Computed values

## diamond cubic Si (space group Fd-3m), Mg on Si's site, charge -1, spin 1/2, about C3v symmetry, nucleus: Si with 3 Si at 2.32 to 2.33 Å and 1 Mg at 2.66 Å, with the most spin
HSE06 results
remark: the isotropic part lacks core polarization
Si-29 contact hyperfine constant: -93.6 MHz
²⁹Si anisotropic HFCC A<sub>aniso</sub> (A∥ = A<sub>iso</sub> + 2A_aniso): -50.4 MHz